Q: What does TASK give for MgZn2-type Cu₂Cd (remark: not checked against measurements)?
A: The product ρλ of resistivity and mean free path (constant mean free path, along a) is 8.92 ×10⁻¹⁶ Ω m², the product ρλ of resistivity and mean free path (constant mean free path, along c) is 10.9 ×10⁻¹⁶ Ω m² and the product ρλ of resistivity and mean free path (constant mean free path, averaged over directions) is 9.50 ×10⁻¹⁶ Ω m².

Q: What does RPBE give for a lone C ad-atom directly on TaC(100), with no layer in between (remark: not checked against measurements)?
A: The adsorption energy from the free atom (negative if bound) is -6.089 eV.

Task: estimate the PBEsol result for tetragonal YCu₂Si₂ (I4/mmm) (r²SCAN geometry).
Answer: mean Fermi velocity 8.11 ×10⁵ m/s

Task: estimate the optB88-vdW//r²SCAN+rVV10 result for the reaction RuO4 → RuO4* (in which the surface's Si-N bond parts) at a full inhibitor layer of benzenethiol (bound by PhSH + NH2* → C6H5S* + NH3; 3.4 per nm²) on a-Si₃N₄ surface bearing 4.3 NH₂ groups and 4.3 NH groups per nm² (in-plane cell area 1.16 nm²) (remark: not checked against measurements; from a constrained structure, not a true saddle; its edge-sharing tetrahedra may be unusually reactive; one patch of a glass that a learned potential made; the slab has a lower form).
Answer: transition-state energy (relative to the separated reactants) 2.64 eV, activation barrier (from the adsorbed state) 3.07 eV and shift of the transition-state energy by the inhibitor (inhibited less uninhibited surface, each at its best site) 2.45 eV

Q: What does harmonic transition-state theory on optB88-vdW//rev-vdW-DF2 give for AlBr₂* → AlBr* + Br* on the Al-terminated Al₃Ta(110) surface (remark: the same calculation in rev-vdW-DF2 missed its lab check on barriers)?
A: The log10 of the forward rate constant in s⁻¹ (200 °C) is 6.3, the log10 of the forward rate constant in s⁻¹ (300 °C) is 7.4 and the log10 of the forward rate constant in s⁻¹ (400 °C) is 8.1.

Task: estimate the PBEsol result for cubic cobalt disilicide (CoSi₂) (Fm3̄m) (fluorite-type structure, under a constant hydrostatic pressure of 4 GPa, in shear on (001) along [110], other stresses relaxed, stress and strain counted from the hydrostatic state) (remark: past the first instability in r2SCAN).
Answer: true shear stress (at 28% shear strain) 23.3 GPa, true shear stress (at 31.5% shear strain) 25.8 GPa, true shear stress (at 35% shear strain) 26.5 GPa and true shear stress (at 38.5% shear strain) 25.7 GPa

Q: What does scalar-relativistic CCSD(T) give for the Se–La pair (neutral atoms, isolated) (energies in the center-of-mass system, collision at zero impact parameter, lowest state found) (remark: not checked against measurements)?
A: The distance of closest approach (at 1 eV) is 1.932 Å, the distance of closest approach (at 3 eV) is 1.871 Å, the distance of closest approach (at 10 eV) is 1.727 Å, the distance of closest approach (at 100 eV) is 1.216 Å, the distance of closest approach (at 300 eV) is 0.936 Å and the distance of closest approach (at 3000 eV) is 0.4813 Å.

Q: What does rev-vdW-DF2 with spin-orbit coupling give for an antiparallel bilayer of WSe2 in AbA CbC stacking (sites labeled bottom to top, uppercase for anions and lowercase for cations) (remark: not checked against measurements)?
A: The valence band maximum relative to the vacuum above (at K) is -5.086 eV, the share of the valence band maximum on layer 1 from the bottom is 50 %, the share of the valence band maximum on layer 2 from the bottom is 50 %, the conduction band minimum relative to the vacuum above (at 0.56 of the way from Γ to K) is -3.903 eV, the share of the conduction band minimum on layer 1 from the bottom is 50 % and the share of the conduction band minimum on layer 2 from the bottom is 50 %.

Q: What does r²SCAN + Boltzmann transport with a constant mean free path give for tetragonal Rh₃P₂ (P4̄m2) (r²SCAN geometry) (remark: this method missed its lab check; the lattice has imaginary phonons at 295 K in one or more functionals)?
A: The apparent carrier density from the size of the mean Hall coefficient at 295 K is 8.04 ×10²² cm⁻³ and the Hall mobility at 295 K per nm of mean free path is 0.505 cm²/(V s).

Q: What does r²SCAN give for the complex formed by an O vacancy defect and an O vacancy defect in monoclinic gallium oxide (3-fold Ga-coordinated O site (mean distance 1.91 Å) and 3-fold Ga-coordinated O site (mean distance 1.87 Å), total magnetic moment 1 μB for q = +3 and 0 μB for q = +2, metastable configuration for q = +3) (remark: one charge is never the lowest (negative U); the pair isn't bound at some charges; one charge would lose its carrier to a band; such energies were too low in their lab check)?
A: The vertical emission energy if radiative (electron capture at charge +3) is 1.65 eV.

Task: estimate the r²SCAN-D4//ωB97X-D3(BJ) result for the gas-phase dissociative electron attachment e⁻ + Co(O2CH) → Co + O2CH⁻ (remark: not checked against measurements).
Answer: thermochemical threshold energy at 0 K 0.47 eV

Q: What does ωB97M-V/SMD//B3LYP-D4 give for the first transition state in the aqueous cleavage of the Ga-As bond of Ga(OH)2(H2O)-AsH2 (a cluster model of GaAs) by acid hydrolysis with H3O⁺ (no further explicit waters, etchant at 1 mol/L, hydrolysis; at this point: H transfer)?
A: The Ga-As Wiberg bond order (bond to the leaving group) is 0.84, the intrinsic atomic orbital charge on the central Ga is 1.16 e and the intrinsic atomic orbital charge on the leaving As is 0.09 e.

Q: What does RPBE//r²SCAN+rVV10 give for the reaction Mg* + Cl* + NH3(g) → Mg(NH2)* + HCl(g) at a top Mg atom (originally bonded to 5 Cl) on (101̄4) surface of MgCl₂ (1.56 nm² slab cell) (remark: not checked against measurements)?
A: The reaction energy of the ligand's uptake is 0.91 eV.

Task: estimate the scalar-relativistic r²SCAN result for the Be–P pair (neutral atoms, isolated) (lowest state found, referenced to the free atoms) (remark: not checked against measurements).
Answer: interaction energy (0.7 Å apart) 70.90 eV, interaction energy (0.8 Å apart) 46.86 eV, interaction energy (0.9 Å apart) 32.14 eV, interaction energy (1 Å apart) 22.16 eV, interaction energy (1.1 Å apart) 14.84 eV and interaction energy (1.2 Å apart) 9.454 eV

Q: What does r²SCAN+rVV10//rev-vdW-DF2 give for adsorbed MoH₂ on Mo(111) (remark: the same calculation in rev-vdW-DF2 missed its lab check)?
A: The formation energy (against Mo(s) and H2(g)) is -1.34 eV.

Task: estimate the TASK result for a stack of nitrided SiO2 on 4H-SiC(11-20) (at interface 1) (remark: one small model of the interface; the same calculation in HSE06 missed its lab check).
Answer: valence band offset (VBM of 4H-SiC less that of amorphous SiO2) 2.37 eV and conduction band offset (CBM of amorphous SiO2 less that of 4H-SiC) 3.17 eV

Q: What does harmonic transition-state theory on rev-vdW-DF2 give for the reaction W(N(CH3)2)2* + H* → W(N(CH3)2)* + HN(CH3)2* on Si-terminated tetragonal WSi2(112) (remark: this method missed its lab check on barriers; only an estimate, as no saddle converged)?
A: The log10 of the forward rate constant in s⁻¹ (200 °C, per site at unit coverages) is -0.4, the log10 of the forward rate constant in s⁻¹ (300 °C, per site at unit coverages) is 2.2, the log10 of the forward rate constant in s⁻¹ (400 °C, per site at unit coverages) is 4.1 and the log10 of the backward rate constant in s⁻¹ (300 °C, per site at unit coverages) is 4.8.

Q: What does r²SCAN+rVV10 give for a surface Si atom (bonded to 3 Si, and to C of the adsorbate; 0.4 Å below the adsorbate-free surface's top heavy atom) beside intact adsorbed COS on bare Si(100), with buckled dimers (p(2×2)) (coverage 0.85 per nm²) (remark: partly dissociated, with a bond stretched by over 18%)?
A: The bond length Si-Si is 2.35 Å and the bond length Si-C (to the adsorbate) is 1.95 Å.

Q: What does r²SCAN+rVV10 give for bis(ethylcyclopentadienyl)ruthenium adsorbed on a full inhibitor layer of pivalic acid (bound by tBuCOOH → C5H9O2* + ½ H2; 3.8 per nm²) on pristine Ru(0001) (in-plane cell area 1.57 nm²) (remark: not checked against measurements)?
A: The molecular adsorption energy (negative if bound) is -0.67 eV.

Task: estimate the optB88-vdW//rev-vdW-DF2 result for SiFI₃* → SiI₃* + F* on the Si-terminated NbSi₂(101̄2) surface (remark: not checked against measurements).
Answer: reaction energy (each species adsorbed separately) -0.86 eV

Task: estimate the ωB97X-D3(BJ) result for gaseous Ti(CF3)Cl3⁺ (doublet, rearranged, cation of: trichloro(trifluoromethyl)titanium).
Answer: zero-point energy 0.469 eV, lowest harmonic wavenumber 27 cm-1 and highest harmonic wavenumber 1412 cm-1

Q: What does B3LYP-D4/C-PCM give for the second intermediate in the aqueous cleavage of the Si-O bond of SiF2-O in the ring SiF2O(SiH2O)2 (a cluster model of strained SiO2) by acid hydrolysis with H3O⁺ (3 further explicit waters, etchant at 1 mol/L, associative path; at this point: adduct)?
A: The Si-O distance (bond to the leaving group) is 2.036 Å.

Task: estimate the r²SCAN+rVV10 result for the added Al atom (originally bonded to 5 F) carrying 3 SCH3 (the surface has 3 F fewer) on α-AlF₃(011̄2) with one extra AlF₃ formula unit (1.92 nm² slab cell).
Answer: Bader charge of the Al atom 2.45 e, total Bader charge of the ligands -2.22 e, outward displacement of the Al atom 0.35 Å, length of the Al atom's shortest bond to the surface 1.87 Å and number of the Al atom's remaining bonds to the surface 2

Task: estimate the HSE06 result for a Li interstitial in cubic dysprosium oxide (remark: a lower state may be missing; the carriers may be the host's own; a further charge may be stable; this method missed its lab check).
Answer: highest stable charge 1 e and lowest stable charge 0.00 e